DFT results

[r²SCAN] Sn2Si5C6Ge (No. 160), at 5 GPa: volume = 13 Å³ per atom
[GGA-PBEsol] AgRhF6 (No. 148): volume = 14 Å³ per atom
[MACE-MPA-0 (machine-learned potential)] Fe2SnSi (P4/mmm): volume = 13 Å³ per atom
[HSE06+D3] Hf2TeSeH2Br2 (No. 6): volume = 20 Å³ per atom
[r²SCAN] ThCr2Si2-type Pd2BaAs2, at 3 GPa: volume = 21 Å³ per atom
[r²SCAN] NbFeBiSrO6 (No. 146), (0001)-plane biaxial strain: -1.5%: volume = 13 Å³ per atom
[SevenNet-l3i5 (machine-learned potential)] Al4Au2Pd (No. 166): volume = 18 Å³ per atom
[SevenNet-0 (machine-learned potential)] SnZn3Ru4 (No. 139): volume = 15 Å³ per atom
[HSE06+D3] Mo2SSe3 (No. 25): volume = 20 Å³ per atom
[LDA] AgPd5P (No. 123): volume = 15 Å³ per atom
[r²SCAN] Hg2MgPb3Te6 (No. 65), at 2 GPa: volume = 30 Å³ per atom
[SOGGA11] ZrMo4N4 (No. 87): volume = 11 Å³ per atom